Computed values

| formula | system | functional | remark | result |
|---|---|---|---|---|
| Si-Si bond oxidation of Si(OH)<sub>3</sub>-Si(OH)<sub>3</sub> (silicon cluster model) by H<sub>2</sub>O<sub>2</sub> in aqueous solution | microsolvated by 3 additional H2O, c(etchant) = 1 mol/L, oxidation in multiple steps | ωB97M-V/SMD//B3LYP-D4 | this method missed its lab check | gas-phase electronic part of the Gibbs energy barrier at 25 °C -47.0 kJ/mol; continuum solvation part of the Gibbs energy barrier at 25 °C 68.8 kJ/mol; zero-point part of the Gibbs energy barrier at 25 °C 6.2 kJ/mol; thermal enthalpy part of the Gibbs energy barrier at 25 °C -5.4 kJ/mol; entropic (-TΔS) part of the Gibbs energy barrier at 25 °C 65.4 kJ/mol |
| 4H-SiC | vanadium dopant on a Si site next to a vacancy on the Si sublattice, Si_h–Si_k site pair, M(q = -2) = 1 μ_B, M(q = -3) = 0 μ_B | r2SCAN + one-dimensional multiphonon theory with HSE06 coupling | the spin is unsure; may be a broken-symmetry spin state; such values missed their lab check badly, and real capture can be far faster | direct multiphonon capture cross-section at 300 K (electron capture at charge -2) 4.7e-20 cm² |
| amorphous ternary oxide containing indium and zinc in a mole ratio of 1 to 1 | 9 O atoms (those within 4 Å of the defect) at an O vacancy (charge +2; the missing O was bonded to 4 In; nearest metals In at 2.6 Å, In at 2.7 Å, In at 2.7 Å, In at 2.8 Å and Zn at 3.4 Å) | r2SCAN meta-GGA | not checked against measurements; a learned potential made the glass; includes a lasting rearrangement of the glass; without the cell's charged background, about 0.2 eV higher per unit of positive charge | mean initial-state O 1s binding-energy shift (relative to the same atoms without the defect) 0.20 eV |
| chlorinated m-HfO<sub>2</sub>(-111) with 9.2 Cl/nm² | ligand transfer Cl* + Hhfac → hfac* + HCl, which hands hfac to a top Hf atom (originally bonded to 4 O and 3 Cl), A = 1.31 nm² per surface cell | rev-vdW-DF2//r2SCAN+rVV10 | r2SCAN+rVV10 missed its lab check on barriers; a far lower form of the product probably exists; a lower path may exist; includes the strain of a crowded layer; the saddle may be that of another motion | reverse barrier (from the adsorbed products) 0.65 eV |
| splitting of surface-bound BH<sub>2</sub>N(C(CH<sub>3</sub>)(NCH<sub>3</sub>))(CH<sub>3</sub>) into surface-bound BHN(C(CH<sub>3</sub>)(NCH<sub>3</sub>))(CH<sub>3</sub>) and one hydrogen adatom on the (10-15) face of ruthenium | - | harmonic transition-state theory on RPBE//rev-vdW-DF2 | a lower, chelated state may have been missed | log10 of the forward rate constant in s⁻¹ (200 °C) 12.2; log10 of the forward rate constant in s⁻¹ (300 °C) 12.4; log10 of the forward rate constant in s⁻¹ (400 °C) 12.5 |
| MgF<sub>2</sub>(110) facet | reaction Mg* + 2 F* + Hacnac(g) → Mg vacancy + MgF(acnac)(g) + HF(g) (acnac = 4-iminopent-2-en-2-olate) at a top Mg atom (originally bonded to 5 F), A = 1.58 nm² per surface cell | HSE06-D3(BJ)//r2SCAN+rVV10 | r2SCAN+rVV10 missed its lab check on which materials etch | overall reaction energy per atom removed 5.28 eV |
| corundum (Al<sub>2</sub>O<sub>3</sub>) | Si dopant on an Al site next to a Zn dopant on an Al site, charge +1, spin 1/2, about C1 symmetry, nucleus: O with 3 Al at 1.84 to 1.95 Å and 1 Zn at 1.92 Å, 2.7 Å from the atom with the most spin | DD-PBE0 on HSE06 geometries | - | isotropic ¹⁷O hyperfine coupling a -26.8 MHz; axial ¹⁷O hyperfine coupling b (A∥ = a + 2b) -28.3 MHz; quadrupole coupling eQVzz/h of ¹⁷O -4.28 MHz; net spin on the atom (in its Voronoi cell) 0.163 electrons |
| a-InGaZnO (In:Ga:Zn = 10:1:1) | In atom (bonded to 5 O; to 6 O without the defect; 2.40 Å from the defect) at an O vacancy (charge 0; the missing O was bonded to 4 In; nearest metals In at 1.5 Å, In at 1.9 Å, In at 2.4 Å, In at 2.6 Å and In at 3.7 Å) | r2SCAN meta-GGA | such values missed their lab check, which had only other elements; a learned potential made the glass; includes a lasting rearrangement of the glass | quadrupole coupling C_Q of ¹¹⁵In 147 MHz; field-gradient asymmetry η 0.81 |
| reaction Ni(CH2CHCH2)(Cp)* → Ni(CH2CHCH)(Cp)* + H* on Ni/Si-terminated NiSi(111) precovered with 5.2 Cl per nm² | lateral cell area: 1.16 nm² | r2SCAN+rVV10//rev-vdW-DF2 | the same calculation in rev-vdW-DF2 missed its lab check on clean surfaces' barriers; the layer rearranges into a higher form than its reference, and a lower one may exist; the search may have missed a lower arrangement of the layer; the barrier may be too low, as DFT didn't follow the whole path | activation barrier from the adsorbed reactant 0.61 eV |
| HfO<sub>2</sub> (polar orthorhombic Pca2₁) doped with Tb on 6.25% of the cation sublattice and charge-balanced by vacancies on 1.56% of O sites | σ = 0, Hf<sub>30</sub>Tb<sub>2</sub>O<sub>63</sub> SQS (one configuration), homogeneous P reversal through Pbcm, O anions traversing the metal planes | DFT-LDA | not checked against measurements | switching barrier 159.4 meV per formula unit; energy of the reversed state relative to the start, with the dopants left in place 3.1 meV per formula unit; spontaneous polarization (half the charge switched along c) 66.8 μC/cm² |
| SiO<sub>2</sub>-covered Si<sub>3</sub>N<sub>4</sub> | N atom (bonded to 3 Si at 1.72 to 1.74 Å; 2.5 Å from the defect's centre; 3.2 Å into the amorphous Si3N4 from the interface) at an N dangling bond (backed by two Si) with Se in place of the N (charge 0; 5.6 Å into the amorphous Si3N4 from the interface) in a stack | r2SCAN ΔSCF on HSE06 geometries | atoms' shifts narrowly missed their lab check; one small model of the interface | core-level N 1s binding-energy shift (relative to the mean line inside the amorphous Si3N4 without the defect) -0.52 eV |
| one Ca atom inserted into a silicon-rich a-SiN:H network containing 13% hydrogen | charge state 0, ground-state site in each structural model, averaged over models | r2SCAN meta-GGA | this method missed its lab check; the glass is a bond-switching model | distance from Ca to its nearest atom 2.15 Å |